First-principles data

GGA-PBEsol run on ScPt5Ga2 (I4/mmm) finished: E_f = -0.8 eV per atom
LDA run on monoclinic Zr4FeNiBi2 (Pm, No. 6) (remark: doubtful: it includes the strain energy of another functional's geometry) finished: E_f = -0.3 eV per atom